Computed values

SnSrS3 (space group #62), neutral S-site vacancy (V_S) (next to 2 Sn), 40-atom cell, from the pure elements by GGA-PBE (remark: doubtful: it includes the strain energy of another functional's geometry) -> formation energy 1.42 eV